Computed values

crystal; symmetry; case; method; E_vac − E_CBM [eV]
ordered Cs0.5Rb0.5ZnP; P-3m1; (11-20) facet, 6.1 Å thick film; HLE16; 2.26
RbZnInAs2; C2/m; (100) facet, 20.2 Å thick film; DFT-r2SCAN; 3.19
boron monoselenide; P-3m1; nanosheet, 3 layers thick; EV93; 2.28
GaBN2; P3m1; (11-20) facet, 4.3 Å thick film; AM05; 3.58
RhGaSe3; -; neutral rhodium monovacancy (VRh) in a sheet, 20-atom supercell; SCAN; 5.59
SrYAuSe3; -; thin film exposing the (010) face, approximately 8 Å thick, indexed in the ordered unit cell, with Te on the outermost Se sites; DFT-r2SCAN; 3.89
calcium metavanadate; C2/c; (001) facet, 11.1 Å thick film; DFT (LDA); 4.56
Ag2HgGeS3Se; Cm; (010) facet, 15.9 Å thick film; rMS-RPBEl; 4.90
BaScAuS3; P21/m; (010) facet, 3.9 Å thick film; HISS; 2.15
LiO2Cl; P42/ncm; nanosheet, 1 monolayer; r²SCAN+D3(BJ); 1.53
potassium nitrite; P21/c; (010) facet, 14.3 Å thick film; DFT (LDA); 3.03
SrCa5S6; C2/m; (010) facet, 12.1 Å thick film; DFT-r2SCAN; 2.25
AgCuF6; R-3; (11-20) facet, 7.9 Å thick film; DFT-PBEsol; 8.81
avogadrite (KBF4); Pnma; (100) surface, 13.0 Å film; rev-vdW-DF2; 1.11
LiBeAs; P63mc; (11-20) facet, 5.8 Å thick film; rev-vdW-DF2; 4.11
Mg2Cr2O7; C2/m; (110) facet, 14.8 Å thick film; DFT-r2SCAN; 4.74